At the MACE-MPA-0+D3(BJ) (machine-learned potential) level, ScZnPO in R-3m shows a shear modulus (Hill average) of 53.92 GPa, a Young's modulus (Hill average) of 140.8 GPa, an elastic constant C11 of 196.1 GPa, an elastic constant C12 of 95.69 GPa, an elastic constant C13 of 73.92 GPa and an elastic constant C33 of 206.2 GPa.

At the Stillinger-Weber (force field) level, Hg2ZnSeTe2 in Imm2 (at 1.5 GPa) shows a lowest optical phonon at the zone centre (negative if imaginary) of 46.88 cm⁻¹.

According to AM05, MnSnF6 in Fm-3m (remark: not the ground state) has a net magnetic moment of 0.62 μB/atom.

At the MACE-MPA-0 (machine-learned potential) level, Ti2W3C2N3 in P-6m2 shows a shear modulus (Hill average) of 99.34 GPa, a Young's modulus (Hill average) of 269.1 GPa, an elastic constant C11 of 494.8 GPa, an elastic constant C12 of 211.5 GPa, an elastic constant C13 of 186.6 GPa and an elastic constant C33 of 620.9 GPa.